r2SCAN+rVV10 predicts that a two-dimensional crystal of tin sesquisulfide (space group P2₁/m) (2 ML) has a ⟨d_NN⟩ of 2.581 Å, a thickness t measured between outermost atomic centres of 9.836 Å and an average layer-to-layer distance of 6.169 Å.
r²SCAN predicts that a (101̄1)-oriented surface of Mg₂LaAs₂ (space group P3̄m1) (10.0 Å thick) has a ⟨d_NN⟩ of 2.689 Å, a film thickness measured between the outermost atomic centers of 9.204 Å and a shortest interatomic distance d_min of 2.545 Å.
r²SCAN predicts that a (010)-oriented surface of chromia (space group Immm) (7.7 Å thick) (remark: not the ground state) has a ⟨d_NN⟩ of 1.947 Å, a film thickness measured between the outermost atomic centers of 6.211 Å and a shortest interatomic distance d_min of 1.911 Å.
r²SCAN predicts that the (101) surface of HfTa5Mo4 (space group P4/mmm) (6.3 Å film) has a ⟨d_NN⟩ of 2.635 Å, a film thickness measured between the outermost atomic centers of 5.577 Å and a shortest interatomic distance d_min of 2.571 Å.
HSE06+D3 predicts that a two-dimensional crystal of SbS₂ (space group C2/m) (1-layer-thick film) has a ⟨d_NN⟩ of 2.305 Å, a thickness t measured between outermost atomic centres of 2.904 Å, a lattice parameter a of 3.901 Å and a unit-cell parameter b of 14.87 Å.
r²SCAN predicts that a (100)-oriented surface of SrMg₂Ag₄ (space group I4/mmm) (3.6 Å thick) has a ⟨d_NN⟩ of 2.844 Å, a film thickness measured between the outermost atomic centers of 2.715 Å and a shortest interatomic distance d_min of 2.715 Å.
r²SCAN predicts that a (112̄0)-oriented surface of Nb₄InC₂Se (space group P6̄m2) (6.5 Å thick) has a ⟨d_NN⟩ of 2.295 Å, a film thickness measured between the outermost atomic centers of 6.053 Å and a shortest interatomic distance d_min of 2.085 Å.
r²SCAN gives a (010)-oriented surface of CdZn₂S₃ (space group Cc) (5.9 Å thick) a ⟨d_NN⟩ of 2.305 Å, a film thickness measured between the outermost atomic centers of 4.068 Å and a shortest interatomic distance d_min of 2.245 Å.
r²SCAN predicts that a (110)-oriented surface of Ti₃ZnAl₂ (space group P4/mmm) (7.9 Å thick) has a ⟨d_NN⟩ of 2.745 Å, a film thickness measured between the outermost atomic centers of 5.933 Å and a shortest interatomic distance d_min of 2.690 Å.
HSE06 predicts that the (110) surface of AgP3O8 (space group C2/m) (4.1 Å film) has a ⟨d_NN⟩ of 1.602 Å, a film thickness measured between the outermost atomic centers of 2.737 Å and a shortest interatomic distance d_min of 1.477 Å.
r²SCAN gives the (110) surface of zircon-type ScAsO4 (space group I41/amd) (7.1 Å film) a ⟨d_NN⟩ of 1.771 Å, a film thickness measured between the outermost atomic centers of 6.683 Å and a shortest interatomic distance d_min of 1.688 Å.
r²SCAN gives the (100) surface of La4BBrCl4 (space group C2/m) (8.6 Å film) a ⟨d_NN⟩ of 2.824 Å, a film thickness measured between the outermost atomic centers of 5.963 Å and a shortest interatomic distance d_min of 2.622 Å.
HSE06 gives a (100)-oriented surface of CdZn₂O₃ (space group I4̄m2) (8.3 Å thick) a ⟨d_NN⟩ of 1.970 Å, a film thickness measured between the outermost atomic centers of 6.767 Å and a shortest interatomic distance d_min of 1.862 Å.
HSE06 predicts that a (010)-oriented surface of roterbärite (CuPdBiSe₃) (7.9 Å thick) has a ⟨d_NN⟩ of 2.449 Å, a film thickness measured between the outermost atomic centers of 6.658 Å and a shortest interatomic distance d_min of 2.355 Å.
r²SCAN predicts that a (110)-oriented surface of Ti₃Rh₂Pd (space group P4/mmm) (6.1 Å thick) has a ⟨d_NN⟩ of 2.596 Å, a film thickness measured between the outermost atomic centers of 4.666 Å and a shortest interatomic distance d_min of 2.550 Å.
r²SCAN gives the (010) surface of Mn6Ga5Al (space group Cmmm) (17.1 Å film) a ⟨d_NN⟩ of 2.659 Å, a film thickness measured between the outermost atomic centers of 15.50 Å and a shortest interatomic distance d_min of 2.642 Å.
r2SCAN+rVV10 gives a sheet of Ag2WSe4 (space group I-42m) (1 layer) a ⟨d_NN⟩ of 2.437 Å, a thickness t measured between outermost atomic centres of 2.984 Å and a lattice parameter a of 5.972 Å.
r²SCAN gives the (110) surface of WRh (space group P4/mmm) (7.7 Å film) a ⟨d_NN⟩ of 2.636 Å, a film thickness measured between the outermost atomic centers of 5.684 Å and a shortest interatomic distance d_min of 2.611 Å.
r²SCAN gives a (101̄1)-oriented surface of V₂Mo₃ (space group R3̄m) (3.6 Å thick) a ⟨d_NN⟩ of 2.344 Å, a film thickness measured between the outermost atomic centers of 2.354 Å and a shortest interatomic distance d_min of 2.291 Å.
r²SCAN gives the (10-10) surface of Hf2AlB6 (space group P6/mmm) (4.6 Å film) a ⟨d_NN⟩ of 1.930 Å, a film thickness measured between the outermost atomic centers of 3.145 Å and a shortest interatomic distance d_min of 1.648 Å.
r²SCAN gives a (101)-oriented surface of BaRh₂B₂ (space group I4/mmm) (3.7 Å thick) a ⟨d_NN⟩ of 2.257 Å, a film thickness measured between the outermost atomic centers of 2.207 Å and a shortest interatomic distance d_min of 1.981 Å.
r²SCAN predicts that a (001)-oriented surface of Rb₂TcBr₂I₄ (space group C2/m) (12.6 Å thick) has a ⟨d_NN⟩ of 2.826 Å, a film thickness measured between the outermost atomic centers of 9.586 Å and a shortest interatomic distance d_min of 2.477 Å.
HSE06 gives a (101)-oriented surface of cadmium sulfide (space group P4₂/mnm) (10.7 Å thick) a ⟨d_NN⟩ of 2.464 Å, a film thickness measured between the outermost atomic centers of 9.030 Å and a shortest interatomic distance d_min of 2.426 Å.
r²SCAN predicts that a (101̄0)-oriented surface of La₆IrSn₂ (space group P6̄2m) (7.3 Å thick) has a ⟨d_NN⟩ of 3.062 Å, a film thickness measured between the outermost atomic centers of 6.117 Å and a shortest interatomic distance d_min of 2.943 Å.
PBEsol gives a (100)-oriented surface of ZrMn₂P₂ (space group I4/mmm) (3.8 Å thick) a ⟨d_NN⟩ of 2.307 Å, a film thickness measured between the outermost atomic centers of 2.759 Å and a shortest interatomic distance d_min of 2.277 Å.
HSE06 predicts that a (100)-oriented surface of SrCu₂SiS₄ (space group I4̄2m) (15.3 Å thick) has a ⟨d_NN⟩ of 2.284 Å, a film thickness measured between the outermost atomic centers of 15.07 Å and a shortest interatomic distance d_min of 2.117 Å.
r²SCAN gives a (110)-oriented surface of V₃W₃N₄ (space group P4mm) (8.2 Å thick) a ⟨d_NN⟩ of 1.997 Å, a film thickness measured between the outermost atomic centers of 6.801 Å and a shortest interatomic distance d_min of 1.883 Å.
PBEsol gives a film with its surfaces parallel to the (100) planes of ZrIn₃ (around 11 angstroms thick, outermost indium swapped out for aluminum) a ⟨d_NN⟩ of 2.881 Å, a thickness t measured between outermost atomic centres of 8.170 Å and a substituent–host NN distance in the slab of 2.821 Å.
r²SCAN gives a (112̄0)-oriented surface of In₂TeSe (space group R3̄m) (8.5 Å thick) a ⟨d_NN⟩ of 2.869 Å, a film thickness measured between the outermost atomic centers of 6.640 Å and a shortest interatomic distance d_min of 2.739 Å.
r²SCAN predicts that a (110)-oriented surface of SrLaAuGe (space group F4̄3m) (5.3 Å thick) has a ⟨d_NN⟩ of 3.104 Å, a film thickness measured between the outermost atomic centers of 3.554 Å and a shortest interatomic distance d_min of 3.003 Å.
PBEsol gives a (110)-oriented surface of Mn₄CuAl₅ (space group P4/mmm) (7.8 Å thick) a ⟨d_NN⟩ of 2.532 Å, a film thickness measured between the outermost atomic centers of 6.129 Å and a shortest interatomic distance d_min of 2.487 Å.
r²SCAN gives a (100)-oriented surface of Mo₄Cr₃ (space group I4/mmm) (4.5 Å thick) a ⟨d_NN⟩ of 2.390 Å, a film thickness measured between the outermost atomic centers of 2.971 Å and a shortest interatomic distance d_min of 1.947 Å.